First-principles data

We ran DFT-PBE on a (001) slab of CoNi2Si6 in Immm (11.4 Å slab) and found that its near-Fermi-level density of states (DOS, window half-width ≈ 0.2 eV) is 0.214 states/eV per atom. We ran SevenNet-l3i5 (machine-learned potential) on Zr3CuAu3Pb2 in P-62m (remark: doubtful: it relaxed to a cell whose proportions differ from the given one's by over 8%) and found that its formation energy from the elements is -0.20 eV atom⁻¹. We ran DFT-PBE on a (10-10) slab of Ti3CN2 in P-3m1 (10.5 Å slab) and found that its mean distance to the closest neighbouring atom is 2.020 Å, its film thickness measured between the outermost atomic centers is 9.221 Å and its minimum interatomic distance is 1.893 Å. When a (010) slab of TaNbN2 in Pmm2 (13.2 Å slab) is calculated with DFT (r2SCAN), the near-Fermi-level density of states (DOS, window half-width ≈ 0.2 eV) is 0.333 states/eV per atom. Experiment gives TiO2 (rutile, P42/mnm) an electron affinity of 3.9 eV (approximate). When a (001) slab of TiO2 in Pnma (9.0 Å slab) is calculated with optB88-vdW, the EA is 3.97 eV. When Sc2Pt3Si2 in Pbam is calculated with MACE-MPA-0 (machine-learned potential), the formation energy from the elements is -1.13 eV atom⁻¹. We ran DFT-PBEsol on a (11-20) slab of YAl3N4 in P3m1 (8.2 Å slab) and found that its ionization potential (IP) is 4.55 eV. When V_Al^{0} (next to 8 Al and 4 Nb) in NbMoAl6 in P4/mmm (cell size N_atoms = 32) is calculated with DFT-PBE (remark: doubtful), the near-Fermi-level density of states (DOS, window half-width ≈ 0.4 eV) is 0.311 states/eV per atom.